According to TASK on r2SCAN geometries, β-phase Ga2O3 (C2/m) at a doping level of 3.2×10²¹ cm⁻³ (Nb substituting for 8.33% of the Ga atoms) (periodic supercell, dopant charge state q = 0, site next to 6 O, undoped r2SCAN cell parameters, site point group m, SOC not included) (remark: not checked against measurements; dopant states pin the Fermi level, so the carrier count is an estimate) has a computed mean energy of the majority-spin Nb d level in the gap (above the valence band edge) of 3.97 eV, a computed bottom of the majority-spin Nb d level in the gap (above the valence band edge) of 3.84 eV, a computed top of the majority-spin Nb d level in the gap (above the valence band edge) of 4.07 eV, a filling of the majority-spin Nb d level in the gap of 100 % and a share on Nb of the majority-spin Nb d level in the gap of 82 %.

According to HSE06 on r2SCAN geometries, InGaZnO4 (R3m) with Nb on 11.1% of the Ga sites (1.4×10²¹ cm⁻³) (crystal with Ga and Zn in separate layers, periodic array of neutral dopants, at the undoped r2SCAN lattice, site symmetry m, no spin-orbit coupling) (remark: not checked against measurements; another form is close in energy, and other methods may prefer it) has a computed mean energy of the majority-spin Nb d level in the gap (above the valence band edge) of 2.88 eV, a computed bottom of the majority-spin Nb d level in the gap (above the valence band edge) of 2.88 eV, a computed top of the majority-spin Nb d level in the gap (above the valence band edge) of 2.89 eV, a filling of the majority-spin Nb d level in the gap of 100 % and a share on Nb of the majority-spin Nb d level in the gap of 76 %.